Relaxed structures from a DFT study of Co(EtCp)2 adsorbed on α-cristobalite SiO2(101) with 4.9 single silanols per nm²

They can include metastable forms and reference structures, such as a clean host or a free molecule. Learned potentials proposed many of the starting structures, and made any amorphous part.

A slab (C14CoH34O64Si32, net moment 1 μB), relaxed in r2SCAN+rVV10 with the first 40 atoms held:
145
Lattice="12.8567 0 0 -2.0524 12.6918 0 0 0 32" pbc="T T F"
H 7.08 2.814 5
H 3.353 5.987 5
H -0.375 9.16 5
H 8.755 12.333 5
H 1.73 0.184 5.474
H 10.859 3.357 5.474
H 7.132 6.53 5.474
H 3.405 9.703 5.474
O 5.86 1.102 6.332
O 2.133 4.275 6.332
O 11.262 7.448 6.332
O 7.535 10.621 6.332
Si 6.589 2.542 6.355
Si 2.862 5.715 6.355
Si -0.866 8.888 6.355
Si 8.264 12.061 6.355
Si 2.254 0.294 6.843
O 9.267 0.518 6.773
Si 11.383 3.467 6.843
O 5.539 3.691 6.773
Si 7.656 6.64 6.843
O 1.812 6.864 6.773
Si 3.929 9.813 6.843
O 10.941 10.037 6.773
O 0 2.816 6.898
O 9.129 5.989 6.898
O 5.402 9.162 6.898
O 1.675 12.335 6.898
Si 5.232 0.017 7.345
O 2.383 1.84 7.29
Si 1.505 3.19 7.345
O 11.512 5.013 7.29
Si 10.634 6.363 7.345
O 7.785 8.186 7.29
Si 6.907 9.536 7.345
O 4.058 11.358 7.29
O 7.806 2.577 7.414
O 4.078 5.75 7.414
O 0.351 8.923 7.414
O 9.48 12.096 7.414
Si 1.654 8.068 7.847
Si 9.104 1.717 7.853
O 10.407 2.673 7.865
Si 5.379 4.892 7.851
O 6.679 5.849 7.864
O 2.954 9.024 7.862
Si 10.78 11.237 7.852
O -0.776 12.194 7.863
O 5.262 0.666 8.819
O 1.488 3.821 8.834
O 10.65 6.992 8.83
O 6.925 10.18 8.823
O 8.898 1.136 9.346
O 5.194 4.316 9.35
O 1.484 7.499 9.346
O 10.595 10.644 9.344
Si 4.567 0.43 10.248
O 9.164 5.345 10.245
O 5.467 8.523 10.244
O 1.711 11.717 10.213
O 0.029 2.203 10.305
Si 0.827 3.612 10.294
Si 9.965 6.754 10.267
Si 6.25 9.942 10.263
O 3.558 1.645 10.567
O -0.154 4.842 10.649
O 8.954 7.975 10.585
O 5.23 11.148 10.596
Si 9.373 1.343 10.882
Si 5.657 4.528 10.887
Si 1.94 7.744 10.88
Si 11.059 10.873 10.88
O 10.833 0.711 11.121
O -0.324 10.271 11.148
O 9.499 2.911 11.246
O 7.122 3.916 11.159
O 3.401 7.121 11.168
O 2.078 9.315 11.235
O -1.686 12.443 11.223
O 5.767 6.095 11.261
O 5.715 0.435 11.389
Si 12.37 1.114 11.398
O 2.01 3.614 11.401
Si 8.674 4.29 11.382
O 11.1 6.762 11.415
Si 4.954 7.483 11.382
O 7.408 9.962 11.393
Si 1.22 10.675 11.36
Si 3.327 2.744 11.734
Si 8.732 9.094 11.736
Si 4.988 12.27 11.742
O 8.307 0.578 11.833
O 4.591 3.752 11.827
Si -0.388 5.979 11.79
O 0.85 7.014 11.811
O 10.006 10.086 11.827
O 5.206 8.155 12.849
O 1.459 11.371 12.818
O 12.524 1.702 12.899
O 8.911 4.953 12.851
O 3.02 1.999 13.149
H 2.371 11.344 13.143
H 3.317 1.086 13.245
H 0.56 1.883 13.214
H 9.8 4.862 13.22
H 6.124 8.13 13.158
O 8.372 8.369 13.152
O 4.626 11.546 13.157
O -0.674 5.348 13.25
H 8.797 7.526 13.341
H 5.035 10.694 13.34
H 3.36 5.302 13.358
H 0.074 5.103 13.82
H 6.65 3.17 13.951
H 2.778 7.826 14.043
H 5.957 5.532 14.148
C 2.689 5.593 14.152
C 2.363 6.944 14.506
H 4.999 3.211 14.579
C 6.035 3.473 14.8
H 1.985 3.63 14.969
C 1.921 4.707 14.97
H 1.463 9.664 14.967
C 6.176 4.967 15.061
H 7.222 5.195 15.302
C 1.493 6.913 15.615
H 6.355 2.893 15.667
C 1.266 5.523 15.935
H 5.496 7.7 15.919
C 1.57 9.405 16.022
Co 3.287 5.915 16.074
H -0.173 8.146 16.058
C 5.31 5.476 16.172
C 0.888 8.079 16.33
H 2.637 9.356 16.254
C 5.107 6.87 16.491
H 1.13 10.215 16.605
H 0.653 5.17 16.752
H 4.596 3.628 17.206
C 4.643 4.704 17.164
H 0.907 7.886 17.407
C 4.264 6.95 17.612
C 3.929 5.605 17.998
H 3.889 7.851 18.074
H 3.282 5.331 18.818
